Al(iBu)3 adsorbed on bare Cu(111) (coverage 0.67 per nm², intact) was studied in r2SCAN+rVV10, where its shortest bond from adsorbate Al to surface Cu equals 2.73 Å, its shortest bond from adsorbate H to surface Cu equals 1.92 Å, its largest change in Al-C bond length on adsorption equals 0.065 Å, its largest change in C-H bond length on adsorption equals 0.026 Å and its largest change in C-C bond length on adsorption equals -0.014 Å.